Relaxed structures from a DFT study of the (60-61) twin boundary in WC-type TaN

They can include metastable forms and reference structures, such as a clean host or a free molecule. Learned potentials proposed many of the starting structures, and made any amorphous part.

One form of the boundary (70 N and 70 Ta atoms), relaxed in r2SCAN:
140
Lattice="2.9365 0 0 -1.4683 17.4943 0 0 0 30.2832" pbc="T T T"
N 0.734 6.441 0.227
Ta -0.734 10.83 0.237
N 0.734 3.614 0.753
Ta 2.202 7.987 0.766
N 0.734 0.746 1.102
N -0.734 15.362 1.34
Ta 2.202 5.154 1.366
N -0.734 12.477 1.676
Ta 2.202 2.307 1.797
Ta 0.734 16.916 2.044
N -0.734 9.68 2.155
Ta 0.734 14.039 2.301
N 2.202 6.785 2.772
Ta 0.734 11.203 2.762
N 2.202 4.002 3.303
Ta 0.734 8.363 3.281
N 2.202 1.116 3.628
N 0.734 15.712 3.843
Ta 0.734 5.543 3.97
N 0.734 12.922 4.071
Ta 0.734 2.678 4.364
N 0.734 10.012 4.587
Ta -0.734 17.252 4.551
Ta -0.734 14.337 4.77
N 0.734 7.291 5.234
Ta -0.734 8.828 5.704
Ta 0.734 11.759 5.748
N 0.734 4.289 5.947
N 0.734 1.434 6.191
N -0.734 15.941 6.331
Ta 2.202 3.035 6.944
N -0.734 10.649 6.96
Ta 0.734 6.189 7.106
Ta 0.734 17.48 7.05
Ta 0.734 14.504 7.222
N 2.202 7.886 7.701
Ta 0.734 9.54 8.061
Ta -0.734 12.123 8.535
N 0.734 0.007 8.72
N -0.734 14.406 8.722
N 0.734 3.028 8.761
N 0.734 6.004 9.274
Ta 0.734 15.969 9.54
Ta 2.202 1.486 9.563
Ta 2.202 4.457 9.746
N 0.734 8.903 10.012
Ta 2.202 7.355 10.266
N 0.734 11.97 10.341
Ta -0.734 10.263 10.854
N 0.734 14.658 11.128
N 0.734 17.444 11.204
N 2.202 2.84 11.361
Ta -0.734 13.159 11.462
N 2.202 5.721 11.737
Ta -0.734 15.938 11.982
Ta 0.734 1.301 12.115
N 2.202 8.566 12.29
Ta 0.734 4.166 12.37
Ta 0.734 7.019 12.84
N -0.734 11.443 12.812
Ta 0.734 9.876 13.382
N -0.734 14.253 13.41
N -0.734 17.139 13.744
N 0.734 2.506 13.948
Ta 0.734 12.713 13.963
N 0.734 5.359 14.298
Ta 0.734 15.564 14.438
Ta 2.202 0.953 14.664
N 0.734 8.208 14.8
Ta 2.202 3.818 14.932
Ta 2.202 6.664 15.378
N 0.734 11.054 15.369
Ta -0.734 9.508 15.908
N 0.734 13.88 15.895
N 0.734 16.748 16.243
N 2.202 2.133 16.481
Ta -0.734 12.34 16.508
N 2.202 5.017 16.817
Ta -0.734 15.187 16.939
Ta 0.734 0.578 17.186
N 2.202 7.814 17.297
Ta 0.734 3.455 17.443
Ta 0.734 6.291 17.904
N -0.734 10.71 17.914
Ta 0.734 9.131 18.422
N -0.734 13.493 18.444
N -0.734 16.378 18.769
N 0.734 1.782 18.984
Ta 0.734 11.951 19.112
N 0.734 4.572 19.213
Ta 0.734 14.816 19.506
Ta 2.202 0.243 19.692
N 0.734 7.483 19.729
Ta 2.202 3.158 19.912
N 0.734 10.203 20.376
Ta 2.202 8.666 20.845
Ta 0.734 5.735 20.89
N 0.734 13.205 21.088
N 0.734 16.061 21.333
N 2.202 1.553 21.473
N 2.202 6.845 22.102
Ta -0.734 14.459 22.086
Ta 0.734 0.014 22.192
Ta 0.734 11.305 22.248
Ta 0.734 2.99 22.363
N -0.734 9.608 22.843
Ta 0.734 7.954 23.203
Ta 2.202 5.372 23.677
N 2.202 3.089 23.863
N 0.734 14.466 23.902
N 0.734 17.487 23.862
N 0.734 11.49 24.416
Ta 0.734 1.525 24.682
Ta -0.734 16.008 24.705
Ta -0.734 13.038 24.887
N 0.734 8.592 25.154
Ta -0.734 10.139 25.408
N 0.734 5.524 25.483
Ta 2.202 7.232 25.995
N 0.734 0.051 26.346
N 0.734 2.837 26.269
N -0.734 14.654 26.502
Ta 2.202 4.335 26.603
N -0.734 11.773 26.879
Ta 2.202 1.556 27.124
Ta 0.734 16.193 27.256
N -0.734 8.928 27.431
Ta 0.734 13.328 27.511
N 2.202 6.051 27.954
Ta 0.734 10.475 27.981
Ta 0.734 7.619 28.523
N 2.202 3.242 28.552
N 2.202 0.355 28.886
Ta 0.734 4.781 29.104
N 0.734 14.988 29.09
N 0.734 12.135 29.44
Ta 0.734 1.931 29.58
Ta -0.734 16.541 29.806
N 0.734 9.287 29.942
Ta -0.734 13.676 30.074

One form of the boundary (70 N and 70 Ta atoms), relaxed in r2SCAN:
140
Lattice="2.9365 0 0 -1.4683 17.4943 0 0 0 30.1728" pbc="T T T"
N 0.734 6.378 0.193
Ta -0.734 10.761 0.256
N 0.734 3.555 0.742
Ta 2.202 7.918 0.745
N 0.734 0.683 1.123
Ta 2.202 5.09 1.332
N -0.734 15.289 1.389
N -0.734 12.418 1.735
Ta 2.202 2.25 1.798
Ta 0.734 16.858 2.075
N -0.734 9.586 2.173
Ta 0.734 13.969 2.368
N 2.202 6.718 2.731
Ta 0.734 11.119 2.794
N 2.202 3.944 3.277
Ta 0.734 8.278 3.259
N 2.202 1.082 3.634
Ta 0.734 5.473 3.93
N 0.734 15.667 3.879
N 0.734 12.749 4.24
Ta 0.734 2.64 4.356
Ta -0.734 17.232 4.566
N 0.734 9.974 4.667
Ta -0.734 14.33 4.828
N 0.734 7.158 5.207
Ta -0.734 11.456 5.367
Ta 2.202 8.636 5.703
N 0.734 4.27 5.917
N 0.734 1.445 6.193
N -0.734 15.989 6.345
N -0.734 13.185 6.592
Ta 2.202 3.047 6.934
Ta 2.202 0.029 7.064
Ta 0.734 6.133 7.115
Ta 0.734 14.579 7.278
N 2.202 7.809 7.686
Ta 0.734 9.56 7.97
Ta -0.734 12.245 8.404
N 0.734 0.084 8.731
N 0.734 3.068 8.757
N -0.734 14.513 8.818
N 0.734 6.017 9.271
Ta 2.202 1.551 9.566
Ta 0.734 16.068 9.565
Ta 2.202 4.496 9.744
N 0.734 8.96 9.917
Ta 2.202 7.399 10.201
N 0.734 12.012 10.21
Ta -0.734 10.318 10.755
N 0.734 14.737 11.121
N 2.202 0.032 11.213
N 2.202 2.903 11.362
Ta -0.734 13.231 11.352
N 2.202 5.778 11.712
Ta -0.734 16.008 11.975
Ta 0.734 1.371 12.117
N 2.202 8.629 12.212
Ta 0.734 4.23 12.366
N -0.734 11.508 12.711
Ta 0.734 7.082 12.792
Ta 0.734 9.941 13.295
N -0.734 14.311 13.362
N -0.734 17.212 13.732
N 0.734 2.578 13.949
Ta 0.734 12.777 13.875
N 0.734 5.428 14.282
Ta 0.734 15.625 14.404
Ta 2.202 1.022 14.656
N 0.734 8.274 14.739
Ta 2.202 3.886 14.935
Ta 2.202 6.733 15.342
N 0.734 11.117 15.28
Ta -0.734 9.576 15.831
N 0.734 13.939 15.829
N 0.734 16.811 16.209
Ta -0.734 12.404 16.418
N 2.202 2.206 16.476
N 2.202 5.077 16.821
Ta -0.734 15.244 16.885
Ta 0.734 0.637 17.161
N 2.202 7.908 17.259
Ta 0.734 3.525 17.455
N -0.734 10.776 17.818
Ta 0.734 6.375 17.88
Ta 0.734 9.216 18.345
N -0.734 13.551 18.363
N -0.734 16.412 18.72
N 0.734 1.828 18.965
Ta 0.734 12.022 19.017
N 0.734 4.746 19.326
Ta 0.734 14.854 19.442
Ta 2.202 0.262 19.653
N 0.734 7.521 19.753
Ta 2.202 3.164 19.914
N 0.734 10.336 20.293
Ta 2.202 6.038 20.454
Ta -0.734 8.858 20.789
N 0.734 13.224 21.004
N 0.734 16.05 21.279
N 2.202 1.505 21.432
N 2.202 4.309 21.678
Ta -0.734 14.447 22.021
Ta 0.734 11.361 22.202
Ta -0.734 17.466 22.151
Ta 0.734 2.915 22.364
N -0.734 9.686 22.772
Ta 0.734 7.934 23.057
Ta 2.202 5.25 23.491
N 0.734 14.427 23.843
N 0.734 17.41 23.817
N 2.202 2.981 23.905
N 0.734 11.478 24.358
Ta 0.734 1.427 24.652
Ta -0.734 15.943 24.652
Ta -0.734 12.999 24.83
N 0.734 8.534 25.004
N 0.734 5.482 25.296
Ta -0.734 10.095 25.287
Ta 2.202 7.176 25.842
N 0.734 2.757 26.207
N -0.734 17.463 26.3
Ta 2.202 4.264 26.438
N -0.734 14.591 26.448
N -0.734 11.716 26.799
Ta 2.202 1.487 27.062
Ta 0.734 16.123 27.203
N -0.734 8.865 27.298
Ta 0.734 13.265 27.452
N 2.202 5.986 27.797
Ta 0.734 10.412 27.879
N 2.202 3.184 28.448
Ta 0.734 7.554 28.382
N 2.202 0.282 28.818
Ta 0.734 4.717 28.961
N 0.734 14.916 29.035
N 0.734 12.067 29.368
Ta 0.734 1.869 29.49
Ta -0.734 16.472 29.743
N 0.734 9.221 29.825
Ta -0.734 13.608 30.022

One form of the boundary (74 N and 74 Ta atoms), relaxed in r2SCAN:
148
Lattice="2.9365 0 0 -1.4683 17.4943 0 0 0 31.9306" pbc="T T T"
N 0.734 6.493 0.21
Ta -0.734 10.913 0.259
N 0.734 3.61 0.679
Ta 2.202 8.046 0.764
N 0.734 0.79 1.062
Ta 2.202 5.179 1.28
N -0.734 15.464 1.379
Ta 2.202 2.333 1.748
N -0.734 12.608 1.712
Ta 0.734 16.998 2.089
N -0.734 9.723 2.157
Ta 0.734 14.152 2.377
N 2.202 6.873 2.673
Ta 0.734 11.279 2.723
N 2.202 3.967 3.203
Ta 0.734 8.426 3.248
N 2.202 1.186 3.666
Ta 0.734 5.56 3.757
N 0.734 15.837 3.959
N 0.734 12.984 4.194
Ta 0.734 2.721 4.363
N 0.734 10.086 4.613
Ta -0.734 17.368 4.716
Ta -0.734 14.494 4.905
N 0.734 7.312 5.118
Ta -0.734 11.643 5.137
N 0.734 4.428 5.664
Ta -0.734 8.89 5.778
Ta 2.202 5.951 6.18
N 0.734 1.45 6.339
N -0.734 16.117 6.565
N -0.734 13.164 6.689
Ta 2.202 0.19 7.334
Ta 0.734 14.651 7.423
Ta 0.734 3.301 7.533
N 2.202 7.633 7.475
Ta 0.734 11.641 7.552
N 2.202 4.955 8.118
Ta 0.734 6.583 8.53
Ta -0.734 9.183 8.853
N -0.734 11.517 9.047
N -0.734 14.644 9.098
N 0.734 0.151 9.18
N 0.734 3.092 9.716
Ta 0.734 13.091 9.889
Ta 0.734 16.103 9.97
Ta 2.202 1.552 10.188
N 0.734 5.956 10.46
Ta 2.202 4.428 10.724
N 0.734 9.07 10.676
Ta 2.202 7.35 11.235
N 0.734 11.775 11.464
N 0.734 14.566 11.593
Ta -0.734 10.27 11.776
N 0.734 17.429 11.806
N 2.202 2.785 12.188
Ta -0.734 13.055 12.336
Ta -0.734 15.896 12.548
N 2.202 5.629 12.693
Ta 0.734 1.242 12.838
N 2.202 8.539 13.138
Ta 0.734 4.084 13.279
Ta 0.734 6.957 13.736
N -0.734 11.372 13.733
N -0.734 14.261 14.136
Ta 0.734 9.824 14.253
N -0.734 17.082 14.43
N 0.734 2.409 14.771
Ta 0.734 12.686 14.782
Ta 0.734 15.544 15.133
N 0.734 5.263 15.18
Ta 2.202 0.878 15.451
N 0.734 8.136 15.648
Ta 2.202 3.716 15.812
Ta 2.202 6.581 16.224
N 0.734 11.001 16.175
N 0.734 13.884 16.644
Ta -0.734 9.448 16.73
N 0.734 16.704 17.027
Ta -0.734 12.315 17.246
N 2.202 2.03 17.344
N 2.202 4.886 17.677
Ta -0.734 15.162 17.713
Ta 0.734 0.497 18.054
N 2.202 7.771 18.122
Ta 0.734 3.342 18.342
N -0.734 10.622 18.639
Ta 0.734 6.216 18.688
Ta 0.734 9.068 19.213
N -0.734 13.528 19.168
N -0.734 16.309 19.631
Ta 0.734 11.934 19.722
N 0.734 1.658 19.924
N 0.734 4.511 20.159
Ta 0.734 14.773 20.329
N 0.734 7.409 20.578
Ta 2.202 0.126 20.682
Ta 2.202 3 20.87
Ta 2.202 5.851 21.102
N 0.734 10.182 21.083
N 0.734 13.066 21.63
Ta 2.202 8.604 21.743
Ta -0.734 11.543 22.145
N 0.734 16.044 22.305
N 2.202 1.378 22.53
N 2.202 4.33 22.655
Ta -0.734 17.304 23.299
Ta 0.734 2.844 23.388
N -0.734 9.861 23.441
Ta 0.734 5.854 23.518
Ta 0.734 14.193 23.498
N -0.734 12.54 24.083
Ta 0.734 10.911 24.495
Ta 2.202 8.311 24.818
N 2.202 5.977 25.012
N 2.202 2.85 25.063
N 0.734 17.343 25.145
N 0.734 14.402 25.681
Ta 0.734 1.391 25.935
Ta 0.734 4.403 25.854
Ta -0.734 15.943 26.153
N 0.734 11.538 26.426
N 0.734 8.425 26.641
Ta -0.734 13.066 26.69
Ta -0.734 10.144 27.2
N 0.734 5.719 27.429
N 0.734 2.929 27.558
Ta 2.202 7.225 27.741
N 0.734 0.066 27.772
N -0.734 14.709 28.153
Ta 2.202 4.439 28.301
Ta 2.202 1.598 28.513
N -0.734 11.865 28.658
Ta 0.734 16.252 28.804
N -0.734 8.955 29.103
Ta 0.734 13.41 29.245
N 2.202 6.122 29.698
Ta 0.734 10.537 29.701
N 2.202 3.233 30.102
Ta 0.734 7.671 30.218
N 2.202 0.412 30.395
Ta 0.734 4.808 30.747
N 0.734 15.085 30.736
Ta 0.734 1.951 31.098
N 0.734 12.231 31.146
Ta -0.734 16.617 31.417
N 0.734 9.359 31.614
Ta -0.734 13.779 31.778

The cleaved cell (70 N and 70 Ta atoms, net moment 3.3 μB), relaxed in r2SCAN:
140
Lattice="2.9365 0 0 -1.4683 17.4943 0 0 0 43.2832" pbc="T T F"
N 0.735 0.288 6.551
N 0.735 3.185 6.876
Ta 0.735 16.364 7.052
Ta 2.203 1.713 7.294
N 0.735 6.068 7.28
Ta 2.203 4.564 7.677
N 0.735 8.94 7.724
Ta 2.203 7.409 8.093
N 0.735 11.804 8.182
N 0.735 14.705 8.453
Ta -0.734 10.247 8.552
N 0.735 17.478 8.864
Ta -0.734 13.081 8.981
N 2.203 2.848 9.209
Ta -0.734 15.927 9.511
N 2.203 5.729 9.611
Ta 0.735 1.305 9.86
N 2.203 8.595 10.055
Ta 0.735 4.175 10.226
N -0.734 11.449 10.518
Ta 0.735 7.038 10.651
N -0.734 14.258 10.962
Ta 0.735 9.891 11.116
N -0.734 17.114 11.373
Ta 0.735 12.723 11.583
N 0.735 2.481 11.719
Ta 0.735 15.555 12.027
N 0.735 5.361 12.115
Ta 2.203 0.924 12.371
N 0.735 8.222 12.569
Ta 2.203 3.804 12.722
N 0.735 11.078 13.065
Ta 2.203 6.668 13.161
N 0.735 13.89 13.532
Ta -0.734 9.524 13.64
N 0.735 16.729 13.899
N 2.203 2.104 14.214
Ta -0.734 12.353 14.169
N 2.203 5.01 14.597
Ta -0.734 15.183 14.583
Ta 0.735 0.553 14.885
N 2.203 7.822 15.055
Ta 0.735 3.433 15.196
N -0.734 10.731 15.617
Ta 0.735 6.289 15.671
Ta 0.735 9.148 16.148
N -0.734 13.497 16.12
N -0.734 16.359 16.451
N 0.735 1.751 16.702
Ta 0.735 11.963 16.795
N 0.735 4.543 16.961
Ta 0.735 14.808 17.185
Ta 2.203 0.217 17.395
N 0.735 7.516 17.468
Ta 2.203 3.125 17.646
N 0.735 10.235 18.093
Ta 0.735 5.745 18.6
Ta 2.203 8.693 18.569
N 0.735 13.196 18.787
N 0.735 16.035 19.034
N 2.203 1.516 19.189
N 2.203 6.86 19.81
Ta -0.734 14.443 19.787
Ta -0.734 17.479 19.899
Ta 0.735 11.312 19.965
Ta 0.735 2.961 20.079
N -0.734 9.621 20.565
Ta 0.735 7.963 20.913
Ta 2.203 5.368 21.367
N 2.203 3.073 21.575
N 0.735 14.449 21.628
N 0.735 17.454 21.573
N 0.735 11.492 22.15
Ta 0.735 1.491 22.386
Ta -0.734 15.982 22.426
Ta -0.734 13.031 22.625
N 0.735 8.596 22.864
Ta -0.734 10.141 23.133
N 0.735 5.508 23.158
Ta 2.203 7.226 23.684
N 0.735 2.805 23.959
N 0.735 0.017 24.063
N -0.734 14.639 24.248
Ta 2.203 4.308 24.264
N -0.734 11.777 24.621
Ta 2.203 1.526 24.82
Ta 0.735 16.171 24.996
N -0.734 8.937 25.132
Ta 0.735 13.324 25.271
N 2.203 6.042 25.611
Ta 0.735 10.481 25.714
N 2.203 3.215 26.219
Ta 0.735 7.617 26.197
N 2.203 0.319 26.598
Ta 0.735 4.761 26.741
N 0.735 14.974 26.86
N 0.735 12.144 27.209
Ta 0.735 1.899 27.257
N 0.735 9.301 27.64
Ta -0.734 16.52 27.563
Ta -0.734 13.678 27.874
N 0.735 6.442 28.135
Ta -0.734 10.844 28.271
N 0.735 3.588 28.664
Ta 2.203 7.99 28.701
N 0.735 0.709 29.091
Ta 2.203 5.137 29.235
N -0.734 15.348 29.429
Ta 2.203 2.278 29.722
N -0.734 12.495 29.78
N -0.734 9.682 30.147
Ta 0.735 16.901 30.101
Ta 0.735 14.05 30.452
N 2.203 6.785 30.634
Ta 0.735 11.208 30.824
N 2.203 3.985 31.139
Ta 0.735 8.345 31.189
N 2.203 1.102 31.598
Ta 0.735 5.516 31.758
N 0.735 15.713 31.977
Ta 0.735 2.677 32.231
N 0.735 12.973 32.262
N 0.735 9.915 32.588
Ta -0.734 17.284 32.625
Ta -0.734 14.369 33.022
N 0.735 7.249 33.054
N 0.735 4.363 33.601
Ta -0.734 8.737 33.634
Ta 0.735 11.618 33.792
N 0.735 1.567 34.195
N -0.734 16.123 34.478
Ta 2.203 3.256 34.645
Ta 0.735 6.189 34.77
N -0.734 10.404 35.002
Ta 2.203 0.149 35.071
N 2.203 7.637 35.613
Ta 0.735 14.811 35.653
Ta 0.735 9.212 36.032
Ta -0.734 12.132 36.263
N -0.734 14.074 36.732
